Simulation summary

With harmonic transition-state theory on optB88-vdW//rev-vdW-DF2, we obtain for the decomposition step of surface-bound cyclic CH2CH2CH2CH2CH to cyclic CH2CH2CH2CHCH plus adsorbed H on Ni/Si-terminated NiSi(111) (remark: the same calculation in rev-vdW-DF2 missed its lab check on barriers) a 200 °C forward rate constant, log10(k/s⁻¹) of 0.5, a 300 °C forward rate constant, log10(k/s⁻¹) of 2.7, a 400 °C forward rate constant, log10(k/s⁻¹) of 4.3 and a log₁₀(k_−1/s⁻¹), reverse step, per site with θ = 1 for each reacting adsorbate, T = 300 °C of 0.5.

Calculations on an Al atom (bonded to 5 O at 1.80 to 1.86 Å; 4.7 Å into the amorphous Al2O3 from the interface) in a stack of amorphous Al2O3 layer on the ZnO(11-20) substrate with r²SCAN ΔSCF on HSE06 geometries (remark: atoms' shifts narrowly missed their lab check; one small model of the interface; the frozen core made Al's shifts 12% off in test molecules) yield a ΔE_B(Al 2p) referenced to the average line position inside the a-Al2O3 layer of -0.36 eV.

Calculations on an N atom (bonded to 2 C and Ti) of intact adsorbed Ti(NMe2)4 on Ru(0001) (clean surface) (coverage 0.99 per nm²) with r²SCAN on r²SCAN+rVV10 geometries (remark: the hole is probably overscreened in this small cell; a charge-transfer final state, so the main line may lie higher) yield a Q_Bader of N (final state, incl. core-hole charge) of -1.18 e and a core-hole-induced increase in the adsorbate's Bader electron count (overestimates CT) of 0.78.

With rev-vdW-DF2, we obtain for 1H-NbS2 monolayer, free-standing, with one top-side S point vacancy and one Na atom (where it lands from above) a Na Bader charge of 0.89 e, a Hirshfeld magnetic moment of Na of 0.00 μB, a total spin moment M_tot of 0 μB and a shortest Na–S distance d_min of 2.77 Å.

With DFT (r2SCAN), we obtain for an extra La atom in amorphous Ti37Al27C36 (relaxed from the largest voids, mean over sites) (remark: a learned potential made the glass) a magnetic moment of La at rest (not at a saddle point) of 0.0 μB and a minimum interatomic distance to La at its resting site of 2.64 Å.

Calculations on gaseous AlH(OiPr) (name: hydrido(isopropoxo)aluminium) with ωB97M-V//ωB97X-D3(BJ) (remark: not checked against measurements) yield a VIE of 7.50 eV, an adiabatic ionization energy (AIE) of 6.55 eV, an electron affinity at the fixed neutral geometry of 0.85 eV, an adiabatic electron affinity (AEA) of 1.25 eV and a negative-ion vertical detachment energy of 1.57 eV.

Calculations on InGaZnO4 (R3m) containing 3.1×10²¹ cm⁻³ of Tl_In defects (25% of In sites) (crystal with Ga and Zn in separate layers, periodic array of neutral dopants, at the undoped r2SCAN lattice, no spin-orbit coupling) with TASK on r²SCAN geometries (remark: not checked against measurements) yield a number of mobile carriers per dopant in the bands of the host of 0.00.

Calculations on an isolated neutral Al–Ba atom pair (lowest electronic state found, positive if the Ba end is positive) with scalar-relativistic r²SCAN yield a dipole moment with the atoms 2 Å apart of 6.74 D, a dipole moment with the atoms 2.2 Å apart of 7.11 D, a dipole moment with the atoms 2.4 Å apart of 3.14 D and a dipole moment with the atoms 2.6 Å apart of 4.28 D.